Computed values

Ir(111)-(2×2) with 0.25 ML of O in fcc sites, intact adsorbed NF3, coverage 0.98 × 10¹⁴ cm⁻² by r2SCAN on r2SCAN+rVV10 geometries (remark: at best metastable, as a reacted form is lower) → work function with the adsorbate 5.48 eV
Se-substituted GaAs (F-43m, As-site dopant fraction 6.25%, dopant concentration 1.4×10²¹ cm⁻³), regularly spaced neutral dopants, constrained to the pristine r2SCAN cell, no SO coupling by HSE06 on r2SCAN geometries (remark: this method missed its lab check) → calculated change in the band gap (undoped host with as many electrons in jellium) -0.014 eV
isolated neutral B–Bi diatomic system, lowest electronic state found, relative to the separated-atom limit by scalar-relativistic PBE0 (remark: not checked against measurements) → interaction energy (0.5 Å apart) 709.1 eV, interaction energy (0.6 Å apart) 406.3 eV, interaction energy (0.7 Å apart) 240.0 eV
amorphous InGaZnO4, In atom (bonded to 4 O; to 5 O without the defect; 2.80 Å from the defect) at an O vacancy holding one H (charge +1; as H on metal; the missing O was bonded to 2 In, 1 Ga and 1 Zn; nearest metals Ga at 1.7 Å, In at 2.4 Å, Zn at 2.6 Å, In at 2.8 Å and Zn at 3.2 Å) by DFT (r2SCAN) (remark: such values missed their lab check, which had only other elements; a learned potential made the glass) → quadrupole coupling C_Q of ¹¹⁵In -114 MHz, field-gradient asymmetry η 0.81
wurtzite GaN with 8.33% B on the cation sublattice, ε = -2% (biaxial), (0001) film, Ga44B4N48 SQS supercell, collective wurtzite-to-wurtzite inversion via the layered-hexagonal geometry by DFT (PBEsol) (remark: the same calculation in r2SCAN+rVV10 missed its lab check; real films switch at far lower fields) → intrinsic coercive field from the path's steepest slope (forward) 48.9 MV/cm, intrinsic coercive field from the path's steepest slope (backward) 49.3 MV/cm
[Pb(C3H4N2)(H2O)3]2+ in water, distorted seesaw, singlet, ligand bound by 1 ring N, protonated at ring N; ligand, in any protonation state: imidazole by ωB97M-V/SMD//B3LYP-D4 with no outer waters → intrinsic atomic orbital charge on Pb 1.36 e, intrinsic atomic orbital charge on the imidazole ligand 0.26 e, mean intrinsic atomic orbital charge per water ligand 0.13 e, intrinsic atomic orbital charge on the most positive H 0.433 e
scandium-doped Hf0.5Zr0.5O2, monoclinic P21/c polymorph, 12.5% cation-site substitution, 3.12% of O sites vacant as compensation, zero external stress, random alloy modelled by one Hf14Zr14Sc4O62 SQS by r2SCAN+rVV10 (remark: not checked against measurements) → Hill bulk modulus 187 GPa, Hill shear modulus 91 GPa
reactant complex of the gas-phase abstraction Pt(CH3)2(cod) + OH → Pt(cyclo[CH2CH2CHCHCH2CHCHCH])(CH3)2 + H2O, doublet; cod: 1,5-cyclooctadiene by ωB97X-D3(BJ) → C-H distance (bond that the reaction breaks) 1.10 Å, C-H Mayer bond order (bond that the reaction breaks) 0.92, O-H distance (bond that the reaction forms) 2.38 Å, O-H Mayer bond order (bond that the reaction forms) 0.00
a-SiO2 with an OH site density of 4.1 sites/nm², reaction OH* + ethanedithiol → C2H5S2* + H2O (ethanedithiol = 1,2-ethanedithiol), 1.45 nm² supercell by r2SCAN+rVV10 (remark: not checked against measurements; one patch of a glass that a learned potential made; the slab has a lower form) → reaction energy (from the separated reactants to the adsorbed products) -0.23 eV, reaction energy (from the separated reactants to the separated products) 0.45 eV, reaction energy (from the separated reactants to the separated products, with the surface annealed) 0.28 eV, desorption energy of the gaseous product 0.68 eV
removal of one neutral iodine atom from gaseous GeBr3I⁻ to leave GeBr3⁻ by ωB97M-V//ωB97X-D3(BJ) (remark: not checked against measurements) → dissociation energy at 0 K 0.87 eV
aqueous conversion of [NiCl2(OH)(H2O)3]⁻ (octahedral, triplet) to [NiCl2(OH)(H2O)]⁻ (tetrahedral, triplet), H₂O(l) used to balance the equation by r2SCAN-D4/SMD//B3LYP-D4 with no outer waters (remark: not checked against measurements) → standard Gibbs energy change at 25 °C 7.0 kJ/mol
Ge-I, vacancy, at the measured lattice, charge -1, spin 1/2, about Cs symmetry, nucleus: Ge with 4 Ge at 2.45 to 2.49 Å, 2.49 Å from the atom with the most spin, mean of 2 alike by DD-PBE0 on HSE06 geometries (remark: probably depends on the cell's size; sensitive to the k-mesh; rough, as it's sensitive to the k-mesh; the isotropic part lacks core polarization) → isotropic ⁷³Ge hyperfine coupling a -6.31 MHz, axial ⁷³Ge hyperfine coupling b (A∥ = a + 2b) -1.94 MHz
Si(100)-(2×1) with one Si–NH2 and one Si–H on every dimer (same-side NH2 ordering along the row), reaction N-H* + AlMe3 → N-AlMe2* + CH4 (first ligand exchange), 1.18 nm² supercell by transition-state theory on rev-vdW-DF2//r2SCAN+rVV10 (remark: r2SCAN+rVV10 missed its lab check on barriers) → log10 of the rate of crossing the barrier in s⁻¹ (from the gas at 1 Torr, per free site, 200 °C) 1.9, log10 of the rate of crossing the barrier in s⁻¹ (from the gas at 1 Torr, per free site, 300 °C) 1.4, log10 of the rate of crossing the barrier in s⁻¹ (from the gas at 1 Torr, per free site, 400 °C) 1.1, log10 of the rate constant of crossing the barrier in s⁻¹ (from the adsorbed state, 100 °C) 0.3, log10 of the rate constant of crossing the barrier in s⁻¹ (from the adsorbed state, 200 °C) 2.9, log10 of the rate constant of crossing the barrier in s⁻¹ (from the adsorbed state, 300 °C) 4.6
Al7BN8 (space group #8), boron-site beryllium, chemically ordered alloy, elemental reservoirs (Δμ_i = 0 for all species) by rev-vdW-DF2 with HSE06 band edges (remark: not checked against measurements) → formation energy with Fermi level in mid gap -0.93 eV, most stable charge with Fermi level in mid gap -1 e
gas-phase reaction LaCl3(py) → LaCl3 + pyridine, py: pyridine by CCSD(T)//PBE0-D3(BJ) (remark: not checked against measurements) → bond dissociation enthalpy at 298 K 136.2 kJ/mol
adsorbed CH2NH on the Si termination of C49-TiSi2(021) (indexed with a < c < b) by RPBE//rev-vdW-DF2 (remark: the same calculation in rev-vdW-DF2 missed its lab check; the surface itself rearranges) → adsorption energy (negative if bound) -1.09 eV, formation energy (against CH4(g), NH3(g) and H2(g)) 1.36 eV
tetragonal O3PbTi (space group #99), titanium-site hafnium by r2SCAN with HSE06 band edges → only stable charge 0.00 e
gaseous Si(OtBu)3, name: tris(tert-butoxo)silicon by ωB97M-V//ωB97X-D3(BJ) → Si 3p share of the extra electron's orbital in the relaxed anion 37 %, Si 3s share of the extra electron's orbital in the relaxed anion 30 %, O 2p share of the extra electron's orbital in the relaxed anion 21 %, C 2p share of the extra electron's orbital in the relaxed anion 6 %, root-mean-square radius of the extra electron's orbital in the relaxed anion 1.9 Å
gaseous Ni(allyl), name: (allyl)nickel by ωB97X-D3(BJ) → zero-point energy 1.881 eV
O(2×1)/Mo(110) with threefold-hollow adsorption at θ_O = 0.5, C atom (in C4H10AlO; bonded to 3 H and Al) of reacted AlMe2(OiPr) (split into C4H10AlO (on Mo and O) and CH3 (on Mo)), coverage 0.89 × 10¹⁴ cm⁻² by r2SCAN ΔSCF on r2SCAN+rVV10 geometries (remark: not checked against measurements; other products may be lower; the hole is probably overscreened in this small cell) → core-level C 1s binding-energy shift (relative to C bonded to 3 H and Al in gaseous AlMe2(OiPr), after adding the adsorbate-free surface's work function) -0.16 eV, final-state (screening) part of the C 1s shift (relative to C bonded to 3 H and Al in gaseous AlMe2(OiPr), after adding the adsorbate-free surface's work function) -1.39 eV
CHCHCCCH on Ni/Si-terminated NiSi(111) by r2SCAN+rVV10//rev-vdW-DF2 (remark: the same calculation in rev-vdW-DF2 missed its lab check) → formation energy (against CH4(g) and H2(g)) 6.44 eV
gaseous Ge(SiH3)4⁻, doublet, anion of: tetrakis(silyl)germane by ωB97X-D3(BJ) → zero-point energy 2.636 eV
H at an interstitial site in amorphous In-Ga-Zn oxide (In:Ga:Zn = 1:3:6 at. ratio), charge -1 (hydroxyl), O–Zn bond length 2.02 Å, O–In 2.20 and 2.26 Å, H to next O 1.61 Å by DFT (r2SCAN) (remark: a learned potential made the glass; this method's wavenumbers just missed their lab check) → harmonic O-H stretch wavenumber 2948 cm-1, O-H bond length 1.002 Å, Bader charge of H 0.61 e
gas-phase reaction AlH2(hfac) → AlH(hfac) + H, hfac: hexafluoroacetylacetonate by ωB97M-V//PBE0-D3(BJ) (remark: not checked against measurements) → reaction enthalpy at 298 K 267.8 kJ/mol
Al3Ti (space group I4/mmm), free-standing 0.23 nm thick (112) film, D022 structure, 1 atomic layer by PBEsol on rescaled r2SCAN geometries → density of states at the Fermi level 0.840 states/(eV atom)
MgO (space group #225), (110) cleavage, magnesium and oxygen in the top layer of each fracture surface, split between planes spaced 1.48 Å apart by DFT (r2SCAN) → rigid separation energy (at a rigid opening of 0.15 Å) 0.163 J/m², rigid separation energy (at a rigid opening of 0.3 Å) 0.552 J/m², rigid separation energy (at a rigid opening of 0.45 Å) 1.056 J/m², rigid separation energy (at a rigid opening of 0.56 Å) 1.453 J/m², rigid separation energy (at a rigid opening of 0.6 Å) 1.597 J/m², rigid separation energy (at a rigid opening of 0.8 Å) 2.300 J/m²
gas-phase reaction ZnH(OEt) → ZnH(OH) + C2H4 by ωB97M-V//PBE0-D3(BJ) (remark: not checked against measurements) → reaction enthalpy at 298 K 47.5 kJ/mol, Gibbs energy of reaction at 298 K and 1 bar 6 kJ/mol, Gibbs energy of reaction at 500 K and 1 bar -24 kJ/mol, Gibbs energy of reaction at 700 K and 1 bar -54 kJ/mol
β-N4Si3, silicon-site gallium, lowest-energy structure taken separately for each charge by DD-r2SCAN (remark: not checked against measurements) → relaxation volume (charge -1, Fermi level at the valence band top) 6.5 Å³, relaxation volume (charge -1, Fermi level at the conduction band bottom) 4.3 Å³, slope of the formation energy with tensile biaxial strain in the (001) plane (charge -1, Fermi level at the valence band top) -154 meV/%, slope of the formation energy with tensile strain under uniaxial stress along [100] (charge -1, Fermi level at the valence band top, minimum over orientations) -57 meV/%, slope of the formation energy with tensile strain under uniaxial stress along [100] (charge -1, Fermi level at the valence band top, maximum over orientations) -24 meV/%
bare Ru(0001), reaction Hf(NMe2)4 → Hf(NMe2)3* + NMe2* (Hf(NMe2)4 = tetrakis(dimethylamido)hafnium) at a full inhibitor layer of methanesulfonic acid (bound by MeSO3H → CH3SO3* + ½ H2; 5.7 per nm²), less one molecule per cell,, 1.57 nm² cell, gas at 10 Pa by transition-state theory on rev-vdW-DF2//r2SCAN+rVV10 (remark: not checked against measurements; from a constrained structure, not a true saddle; the final products' energy is unknown; with estimated vibrations) → log10 of the net rate per site in s⁻¹, ignoring competing reactions (150 °C) -51.4, log10 of the net rate per site in s⁻¹, ignoring competing reactions (250 °C) -42.8, log10 of the net rate per site in s⁻¹, ignoring competing reactions (350 °C) -37.0
hydroxylated monoclinic ZrO2(-111), with 4.5 bridging OH per nm², reaction O-H* + Hf(NMe2)4 → O-Hf(NMe2)3* + HNMe2 (Hf(NMe2)4 = tetrakis(dimethylamido)hafnium) at a full inhibitor layer of (dimethylamino)trimethylsilane (bound by SiMe3(NMe2) + H* → SiC3H9* + C2H7N; 3.0 per nm²), 1.33 nm² cell, gas at 10 Pa by transition-state theory on HSE06-D3(BJ)//r2SCAN+rVV10 (remark: not checked against measurements; from a constrained structure, not a true saddle; with estimated vibrations) → Arrhenius activation energy of the reaction from the adsorbed state (250 °C) 3.84 eV, log10 of the rate constant of the reaction from the adsorbed state in s⁻¹ (250 °C) -29.9, log10 of the reaction probability per collision (250 °C) -42.6
TiBr2⁺ + O + 2e⁻ channel in electron ionization of gaseous TiOBr2 by B2GP-PLYP-D3(BJ)//ωB97X-D3(BJ) (remark: not checked against measurements) → thermochemical threshold energy at 0 K 14.81 eV
Li-Zr co-doped h-BN-like GaN (4.17% Li, 8.33% Zr of cation sites), constrained to be planar, zero external stress, random alloy modelled by one Ga42Zr4Li2N48 SQS by DFT (r2SCAN) (remark: not checked against measurements) → lattice constant a 3.346 Å, lattice constant c 4.725 Å